Calculated properties

1. TiSeF8 (P212121): r2SCAN+rVV10 volume 14 Å³/atom
2. Mn1 Mo1 (Fd-3m, cubic): DFT-PBEsol volume 13 Å³/atom
3. BiRuO5 (P21): r2SCAN+rVV10 volume 13 Å³/atom
4. gold(III) fluoride (AuF3) (P-1, triclinic), without spin polarization: r2SCAN+rVV10 volume 14 Å³/atom
5. Cu1 O6 Sc3 (Pbam, orthorhombic): DFT-r2SCAN volume 11 Å³/atom
6. B1 C1 Mo1 (P63mc, hexagonal): DFT-r2SCAN volume 9 Å³/atom
7. TaFeAl2 (P1): DFT-r2SCAN volume 14 Å³/atom
8. SrCdAlF7 (Cmce): DFT-r2SCAN volume 13 Å³/atom
9. LaYNiS5 (Pmc21): r2SCAN+rVV10 volume 20 Å³/atom
10. Cr3 Ni3 Pd1 (Cmcm, orthorhombic): DFT-r2SCAN volume 12 Å³/atom
11. Bi2 Se1 Si2 (P3, trigonal): r2SCAN+rVV10 volume 28 Å³/atom
12. Fe1 Pd3 Si2 (P21/m, monoclinic): DFT-PBEsol volume 13 Å³/atom
13. Bi3 In1 Mn1 Sc1 (P3m1, trigonal): r2SCAN+rVV10 volume 27 Å³/atom
14. Ca2 La1 Se1 (P4/nmm, tetragonal): DFT-r2SCAN volume 36 Å³/atom
15. Ag1 Cu2 In3 (P31m, trigonal): DFT-r2SCAN volume 19 Å³/atom
16. B1 Bi1 Cr1 P1 Te6 (P1, triclinic): r2SCAN+rVV10 volume 29 Å³/atom